First-principles data

Crystal & Symmetry & System & Theory & Remark & Highest zone-center phonon frequency [cm-1] & measured \\
\hline
bismuth gallium oxide (BiGaO3) & Cm & pressurized to 9 GPa & r2SCAN+D3(BJ)-ATM & without LO-TO splitting & 697 & - \\
In5GaAs3PSb2 & P1 & - & PET-MAD-S 1.6 (machine-learned potential) & without LO-TO splitting & 302 & - \\
intermetallic Cs4BaSr3Bi4 & I-42m & (001) plane strained biaxially by +0.8% & r2SCAN & without LO-TO splitting & 132 & - \\
rubidium yttrium sulfide (RbYS2) & P6_3/mmc & (10-10) plane strained biaxially by +0.75% & PET-OMat-S (machine-learned potential) & without LO-TO splitting & 298 & - \\
Au5Cu & P4/mmm & - & PET-MAD-S 1.6 (machine-learned potential) & without LO-TO splitting & 181 & - \\
lanthanum yttrium oxide (La3YO) & Pm-3m & - & PBEsol & without LO-TO splitting & 292 & - \\
intermetallic Pt5Ag & Cmmm & - & EAM (force field) & without LO-TO splitting & 183 & - \\
magnesium mercury sulfide (MgHgS2) & R3m & - & PBEsol & without LO-TO splitting & 329 & - \\
RuO2 & P42/mnm & +3% biaxial strain in the (110) plane & r2SCAN & without LO-TO splitting & 693 & unstrained RuO2 (rutile, P42/mnm): highest zone-centre phonon = 716 cm⁻¹ (single crystal, B2g, highest of Raman-active modes only, Raman scattering) \\
ZnZr3 & Pmm2 & - & PET-OMat-S (machine-learned potential) & without LO-TO splitting & 166 & - \\
sodium lead chloride (NaPbCl3) & Pm & - & SevenNet-0 (machine-learned potential) & without LO-TO splitting & 204 & - \\
RbCaSbCl6 & P312 & - & LDA & doubtful: it relaxed to a cell whose proportions differ from the given one's by over 8%; without LO-TO splitting & 270 & - \\
ZnSiN2 (zinc silicon nitride) & R3m & - & PET-OMat-S+D3(BJ) (machine-learned potential) & without LO-TO splitting & 1008 & - \\
GaIn4As3Sb2 & R3m & - & r2SCAN & without LO-TO splitting & 246 & - \\
Bi2TlO4F & C2/m & lattice parameters set to Bi2InO4F values & r2SCAN & without LO-TO splitting & 505 & - \\
Sn2SeS3 & R-3m & (0001) plane strained biaxially by +2.4% & PBEsol & without LO-TO splitting & 303 & - \\
Ru3As7P5 & P1 & [010] axis strained uniaxially by +2% & PBEsol & without LO-TO splitting & 419 & - \\
ω-titanium & - & [1-100] axis strained uniaxially by -2.4% & spline MEAM (force field) & without LO-TO splitting & 219 & - \\
CoB (cobalt monoboride) & P6_3/mmc & - & PET-OMat-S (machine-learned potential) & without LO-TO splitting & 741 & - \\
MoCu4Al3 & P4/mmm & - & r2SCAN & without LO-TO splitting & 365 & - \\
HfRhNiCu & Pmmm & -0.8% biaxial strain in the (001) plane & r2SCAN & without LO-TO splitting & 241 & - \\
MgScS2 & R-3m & - & r2SCAN & without LO-TO splitting & 316 & - \\
calcium magnesium rubidium iodide (CaMgRb2I6) & Pm & - & r2SCAN+rVV10 & without LO-TO splitting & 235 & - \\
Na3TeO3F3 & R3 & at 6 GPa & MACE-MPA-0+D3(BJ) (machine-learned potential) & without LO-TO splitting & 781 & - \\